amorphous GaZnO_x (Ga/Zn = 1/1), Zn atom (bonded to 4 O and 1 H; to 4 O without the defect; 1.90 Å from the defect) at an O vacancy holding one H (charge -1; as H on metal; the missing O was bonded to 2 Ga and 2 Zn; nearest metals Ga at 1.1 Å, Ga at 1.7 Å, Zn at 2.3 Å, Zn at 2.4 Å and Zn at 3.5 Å) / LAK on r2SCAN geometries (remark: such values missed their lab check; a learned potential made the glass; metals trap two of the electrons) / ⁶⁷Zn NQCC (C_Q) 11.2 MHz
amorphous InZnO_x (In/Zn = 1/2), Zn atom (bonded to 5 O; to 4 O without the defect; 4.00 Å from the defect) at interstitial H (charge -1; as a hydroxyl; nearest metals Zn at 2.3 Å, Zn at 2.5 Å, In at 2.6 Å, In at 2.6 Å and In at 2.8 Å) / LAK on r2SCAN geometries (remark: such values missed their lab check; a learned potential made the glass; it may ionize in a larger cell; metals trap two of the electrons, and in HSE06 such forms are almost never as stable as charge +1; includes a lasting rearrangement of the glass) / ⁶⁷Zn NQCC (C_Q) -14.6 MHz
amorphous multicomponent oxide with In, Ga and Zn cations in a mole ratio of 1:4:1, Zn atom (bonded to 4 O; 2.42 Å from the defect) at an O vacancy holding two H (charge 0; as two H on metals; the missing O was bonded to 2 Ga and 1 Zn; nearest metals Ga at 1.8 Å, Ga at 2.4 Å, Zn at 2.6 Å, Ga at 3.0 Å and Ga at 3.6 Å) / HSE06 on r2SCAN geometries (remark: such values missed their lab check; a learned potential made the glass; includes a lasting rearrangement of the glass) / ⁶⁷Zn NQCC (C_Q) 29.2 MHz
amorphous multicomponent oxide with In, Ga and Zn cations in a mole ratio of 1:3:6, Zn atom (bonded to 4 O at 1.96 to 2.07 Å) (the higher in coupling of 2 such), defect-free quenched configuration #8 / HSE06 on r2SCAN geometries (remark: such values missed their lab check; a learned potential made the glass) / ⁶⁷Zn NQCC (C_Q) 16.5 MHz
amorphous GaZnO_x (Ga/Zn = 1/5), Zn atom (bonded to 4 O at 1.91 to 2.01 Å), defect-free quenched configuration #6 / HSE06 on r2SCAN geometries (remark: such values missed their lab check; a learned potential made the glass) / ⁶⁷Zn NQCC (C_Q) 11.0 MHz
amorphous multicomponent oxide with In, Ga and Zn cations in a mole ratio of 1:3:2, Zn atom (bonded to 5 O; 3.30 Å from the defect) at an O vacancy holding one H (charge -1; as H on metal; the missing O was bonded to 2 Ga and 1 Zn; nearest metals Ga at 1.6 Å, Zn at 1.7 Å, Ga at 1.9 Å, Ga at 2.9 Å and Zn at 3.4 Å) / LAK on r2SCAN geometries (remark: such values missed their lab check; a learned potential made the glass; it may ionize in a larger cell; metals trap two of the electrons, and in HSE06 such forms are almost never as stable as charge +1) / ⁶⁷Zn NQCC (C_Q) 23.9 MHz
amorphous Ga-Zn oxide (Ga:Zn = 2:1), Zn atom (bonded to 4 O at 1.93 to 2.02 Å), defect-free, quenched sample 3 / HSE06 on r2SCAN geometries (remark: such values missed their lab check; a learned potential made the glass) / ⁶⁷Zn NQCC (C_Q) 23.8 MHz
amorphous multicomponent oxide with In, Ga and Zn cations in a mole ratio of 2:1:3, Zn atom (bonded to 4 O at 1.90 to 2.08 Å), defect-free quenched configuration #3 / HSE06 on r2SCAN geometries (remark: such values missed their lab check; a learned potential made the glass; the sign means little, as η is near 1) / ⁶⁷Zn NQCC (C_Q) 17.8 MHz
amorphous multicomponent oxide with In, Ga and Zn cations in a mole ratio of 1:1:2, Zn atom (bonded to 4 O at 1.96 to 2.03 Å), defect-free quenched configuration #7 / HSE06 on r2SCAN geometries (remark: such values missed their lab check; a learned potential made the glass) / ⁶⁷Zn NQCC (C_Q) 15.0 MHz
amorphous InZnO_x (In/Zn = 1/5), Zn atom (with a share of the trapped electrons; neighbours O at 2.00, 2.08 and 2.18 Å; nearest metal Zn at 2.53 Å; 1.83 Å from the defect) at an O vacancy holding one H (charge -1; as H on metal; the missing O was bonded to 4 Zn; nearest metals Zn at 1.7 Å, Zn at 1.8 Å, Zn at 1.9 Å, Zn at 2.1 Å and Zn at 3.2 Å) / HSE06 on r2SCAN geometries (remark: such values missed their lab check; a learned potential made the glass; it may ionize in a larger cell; metals trap two of the electrons, and in HSE06 such forms are almost never as stable as charge +1; the sign means little, as η is near 1) / ⁶⁷Zn NQCC (C_Q) -16.0 MHz / η_Q 0.90
amorphous multicomponent oxide with In, Ga and Zn cations in a mole ratio of 3:2:1, Zn atom (bonded to 4 O; 2.57 Å from the defect) at interstitial H (charge +1; as a hydroxyl; nearest metals Ga at 2.4 Å, Zn at 2.4 Å, Zn at 2.6 Å, In at 2.6 Å and In at 2.7 Å) / LAK on r2SCAN geometries (remark: such values missed their lab check; a learned potential made the glass) / ⁶⁷Zn NQCC (C_Q) 32.7 MHz
amorphous In-Ga-Zn oxide (In:Ga:Zn = 5:1:6), Zn atom (bonded to 4 O at 1.90 to 2.00 Å), defect-free, quenched sample 6 / DFT (r2SCAN) (remark: such values missed their lab check; a learned potential made the glass) / ⁶⁷Zn NQCC (C_Q) -12.9 MHz / η_Q 0.78
amorphous GaZnO_x (Ga/Zn = 1/2), Zn atom (bonded to 5 O; 3.91 Å from the defect) at an O vacancy holding two H (charge +2; as one H on metal and a hydroxyl; the missing O was bonded to 1 Ga and 3 Zn; nearest metals Ga at 1.7 Å, Zn at 2.3 Å, Zn at 2.8 Å, Zn at 3.0 Å and Zn at 3.4 Å) / DFT (r2SCAN) (remark: such values missed their lab check; a learned potential made the glass) / ⁶⁷Zn NQCC (C_Q) -23.1 MHz / η_Q 0.36
amorphous InGaZnO4 of low density (4.75 g/cm³), Zn atom (bonded to 4 O; 3.06 Å from the defect) at an O vacancy holding one H (charge +1; as H on metal; the missing O was bonded to 2 In and 1 Ga; nearest metals Ga at 1.7 Å, In at 2.2 Å, In at 2.3 Å, Ga at 3.0 Å and Zn at 3.1 Å) / HSE06 on r2SCAN geometries (remark: such values missed their lab check; a learned potential made the glass) / ⁶⁷Zn NQCC (C_Q) 26.9 MHz
amorphous multicomponent oxide with In, Ga and Zn cations in a mole ratio of 2:3:1, Zn atom (bonded to 4 O at 1.92 to 2.08 Å), defect-free quenched configuration #8 / HSE06 on r2SCAN geometries (remark: such values missed their lab check; a learned potential made the glass) / ⁶⁷Zn NQCC (C_Q) 14.7 MHz
amorphous InZnO_x (In/Zn = 1/3), Zn atom (bonded to 4 O at 1.93 to 2.07 Å), defect-free quenched configuration #5 / HSE06 on r2SCAN geometries (remark: such values missed their lab check; a learned potential made the glass) / ⁶⁷Zn NQCC (C_Q) 21.4 MHz
amorphous In-Ga-Zn oxide (In:Ga:Zn = 2:1:2), Zn atom (bonded to 4 O; 2.69 Å from the defect) at interstitial H (charge -1; as a hydroxyl; nearest metals Zn at 2.4 Å, In at 2.5 Å, Zn at 2.7 Å, In at 2.9 Å and In at 3.0 Å) / LAK on r2SCAN geometries (remark: such values missed their lab check; a learned potential made the glass; it may ionize in a larger cell; metals trap two of the electrons, and in HSE06 such forms are almost never as stable as charge +1) / ⁶⁷Zn NQCC (C_Q) -20.3 MHz
amorphous multicomponent oxide with In, Ga and Zn cations in a mole ratio of 3:1:1, Zn atom (bonded to 4 O; 3.73 Å from the defect) at an O vacancy holding one H (charge +1; as H on metal; the missing O was bonded to 1 In and 2 Ga; nearest metals Ga at 1.9 Å, Ga at 2.2 Å, In at 2.8 Å, In at 3.4 Å and In at 3.5 Å) / DFT (r2SCAN) (remark: such values missed their lab check; a learned potential made the glass; the sign means little, as η is near 1) / ⁶⁷Zn NQCC (C_Q) -19.3 MHz / η_Q 0.94
amorphous InZnO_x (In/Zn = 1/1), Zn atom (bonded to 4 O; 2.25 Å from the defect) at an O vacancy holding two H (charge +2; as one H on metal and a hydroxyl; the missing O was bonded to 2 In and 2 Zn; nearest metals Zn at 1.9 Å, In at 2.1 Å, Zn at 2.6 Å, In at 3.0 Å and In at 3.6 Å) / LAK on r2SCAN geometries (remark: such values missed their lab check; a learned potential made the glass) / ⁶⁷Zn NQCC (C_Q) 15.6 MHz
amorphous In-Ga-Zn oxide (In:Ga:Zn = 1:1:4), Zn atom (bonded to 5 O; to 4 O without the defect; 2.49 Å from the defect) at interstitial H (charge -1; as a hydroxyl; nearest metals Zn at 2.3 Å, Zn at 2.5 Å, Zn at 2.5 Å, Zn at 2.6 Å and Ga at 2.9 Å) / LAK on r2SCAN geometries (remark: such values missed their lab check; a learned potential made the glass; it may ionize in a larger cell; metals trap two of the electrons, and in HSE06 such forms are almost never as stable as charge +1; includes a lasting rearrangement of the glass) / ⁶⁷Zn NQCC (C_Q) 18.0 MHz
amorphous In-Zn oxide (In:Zn = 2:1), Zn atom (bonded to 4 O; 2.66 Å from the defect) at interstitial H (charge +1; as a hydroxyl; nearest metals Zn at 2.5 Å, In at 2.6 Å, In at 2.6 Å, Zn at 2.7 Å and In at 2.8 Å) / DFT (r2SCAN) (remark: such values missed their lab check; a learned potential made the glass) / ⁶⁷Zn NQCC (C_Q) 21.0 MHz / η_Q 0.07
amorphous multicomponent oxide with In, Ga and Zn cations in a mole ratio of 3:1:2, Zn atom (bonded to 5 O; 3.65 Å from the defect) at an O vacancy with one H 2.8 Å away (charge -1; as H on metal; the missing O was bonded to 2 In, 1 Ga and 1 Zn; the metals nearest to the vacant site are In at 1.5 Å, In at 2.1 Å, Zn at 2.2 Å, Ga at 2.2 Å and Ga at 3.4 Å) / LAK on r2SCAN geometries (remark: such values missed their lab check; a learned potential made the glass; metals trap two of the electrons, and in HSE06 such forms are almost never as stable as charge +1) / ⁶⁷Zn NQCC (C_Q) -26.6 MHz